r²SCAN predicts that Fe5Co3 in P4/mmm, No. 123 has an imaginary part of the interband dielectric function at 3 eV of 18 and an imaginary part of the interband dielectric function at 5 eV of 5.2.
r²SCAN gives K2RhH2F8 in P21/c a 300 K effective density of valence-band states N_V of 8.6e+20 cm^-3, an energy offset ΔE to the next same-spin valence band of 0.00 eV and an energy separation between the spin-up and spin-down valence-band maxima of 0.29 eV.
r²SCAN gives AgH3F4 in R-3c, No. 167 a conduction-band effective mass of 0.58 m0.
r²SCAN gives Sr2PtCmO6 in P21/c, No. 14 an O 2p orbital occupancy per atom of 5.0 and a centroid of the occupied O 2p PDOS (E_F = 0) of -2.97 eV.
r²SCAN gives Sc2NiAs2 in P63mc, No. 186 an imaginary part of the interband dielectric function at 3 eV of 13 and an imaginary part of the interband dielectric function at 5 eV of 9.7.
r2SCAN+U predicts that SrCoO3 in C2221 has a theoretical min. direct gap of 1.27 eV.
r²SCAN gives SrCu4TiO(PO4)4 in P4212, No. 90 an electron density-of-states effective mass of 11 m0, an effective density of states in the conduction band at 300 K of 8.6e+20 cm^-3, an E(next same-spin CB) − E(lowest CB) of 0.00 eV, an effective hole mass of 30 m0, a density of states effective mass of holes of 19 m0 and a 300 K effective density of valence-band states N_V of 2.1e+21 cm^-3.
r2SCAN+U gives CaMnTeO6 in P312, No. 149 a magnitude of C_Q(O) of 5.87 MHz and an O NQR frequency ν_NQR (highest line) of 1.58 MHz.